DFT results

* NiLaSi3 [I4mm]: DFT (r2SCAN) distance between the nearest nickel and silicon atoms 2.33 angstrom, distance between the nearest lanthanum and silicon atoms 3.12 angstrom
* Sn3Sc10As3 [P-62m]: DFT (r2SCAN) distance between the nearest scandium and arsenic atoms 2.75 angstrom, distance between the nearest scandium and tin atoms 2.81 angstrom, smallest scandium–scandium separation d_min 2.84 angstrom
* TiPu3Ca4N8 [R-3m]: DFT (r2SCAN) distance between the nearest titanium and nitrogen atoms 2.23 angstrom, distance between the nearest plutonium and nitrogen atoms 2.34 angstrom, distance between the nearest calcium and nitrogen atoms 2.51 angstrom
* Tl2CsSbBr6 [R3]: r2SCAN+rVV10 distance between the nearest antimony and bromine atoms 2.82 angstrom, distance between the nearest thallium and bromine atoms 3.24 angstrom, distance between the nearest cesium and bromine atoms 3.47 angstrom
* Ba3Sr4Au4 [Immm]: DFT (r2SCAN) distance between the nearest strontium and gold atoms 3.26 angstrom, distance between the nearest barium and gold atoms 3.51 angstrom
* ZrNbAl2 [P4/mmm]: DFT (r2SCAN) smallest aluminum–aluminum separation d_min 2.93 angstrom, distance between the nearest zirconium and niobium atoms 2.93 angstrom
* Ir6YbSi4 [P-6m2]: DFT (r2SCAN) distance between the nearest iridium and silicon atoms 2.39 angstrom, distance between the nearest ytterbium and silicon atoms 3.03 angstrom
* HfCe2Cs2S6 [C2/m]: r2SCAN+rVV10 distance between the nearest hafnium and sulfur atoms 2.57 angstrom, distance between the nearest cerium and sulfur atoms 2.85 angstrom, distance between the nearest cesium and sulfur atoms 3.46 angstrom
* Pt2CoZr6 [Amm2]: DFT (r2SCAN) distance between the nearest zirconium and cobalt atoms 2.52 angstrom, distance between the nearest zirconium and platinum atoms 2.77 angstrom
* MgGa2H2F6 [P-3m1]: r2SCAN+rVV10 distance between the nearest gallium and hydrogen atoms 1.52 angstrom, distance between the nearest gallium and fluorine atoms 1.81 angstrom, distance between the nearest magnesium and fluorine atoms 1.97 angstrom
* Ba2Si3 [Cmcm]: DFT (r2SCAN) smallest silicon–silicon separation d_min 2.36 angstrom, distance between the nearest barium and silicon atoms 3.43 angstrom
* CuHfF6 [I4/mmm]: r2SCAN+U distance between the nearest copper and fluorine atoms 1.90 angstrom, distance between the nearest hafnium and fluorine atoms 1.99 angstrom
* MnCrZr [Imma]: DFT (r2SCAN) distance between the nearest chromium and manganese atoms 2.57 angstrom, distance between the nearest zirconium and manganese atoms 2.95 angstrom
* HfRhZn [Cmcm]: DFT (r2SCAN) smallest zinc–zinc separation d_min 2.58 angstrom, distance between the nearest rhodium and zinc atoms 2.63 angstrom, distance between the nearest hafnium and rhodium atoms 2.72 angstrom
* Ir3DyB2 [P6/mmm]: DFT (r2SCAN) distance between the nearest iridium and boron atoms 2.21 angstrom, smallest dysprosium–dysprosium separation d_min 3.12 angstrom
* AlAgCaF6 [P-31c]: DFT (r2SCAN) distance between the nearest aluminum and fluorine atoms 1.81 angstrom, distance between the nearest calcium and fluorine atoms 2.27 angstrom, distance between the nearest silver and fluorine atoms 2.47 angstrom
* Al4SrSb2O12 [I4/m]: DFT (r2SCAN) distance between the nearest aluminum and oxygen atoms 1.85 angstrom, distance between the nearest antimony and oxygen atoms 1.93 angstrom, distance between the nearest strontium and oxygen atoms 2.63 angstrom
* Rb3LaSc2Te6 [C2/m]: r2SCAN+rVV10 distance between the nearest scandium and tellurium atoms 2.98 angstrom, distance between the nearest lanthanum and tellurium atoms 3.19 angstrom, distance between the nearest rubidium and tellurium atoms 3.51 angstrom
* IrNi2Nb [Pmmn]: DFT (r2SCAN) distance between the nearest nickel and iridium atoms 2.55 angstrom, distance between the nearest niobium and nickel atoms 2.65 angstrom
* C16H22Fe3N2O20P4 [P-1]: r2SCAN+rVV10 distance between the nearest iron and oxygen atoms 1.94 angstrom
* ZnPt6Co [P4/mmm]: DFT (r2SCAN) distance between the nearest cobalt and platinum atoms 2.73 angstrom, smallest platinum–platinum separation d_min 2.73 angstrom, distance between the nearest platinum and zinc atoms 2.74 angstrom
* Mn2CrV [P4/mmm]: DFT (r2SCAN) distance between the nearest vanadium and manganese atoms 2.60 angstrom, distance between the nearest chromium and manganese atoms 2.64 angstrom
* Pd6YSb [P4/mmm]: DFT (r2SCAN) smallest palladium–palladium separation d_min 2.82 angstrom, distance between the nearest palladium and antimony atoms 2.85 angstrom, distance between the nearest yttrium and palladium atoms 2.85 angstrom
* PtAgO3 [R-3]: DFT (r2SCAN) distance between the nearest platinum and oxygen atoms 1.99 angstrom, distance between the nearest silver and oxygen atoms 2.24 angstrom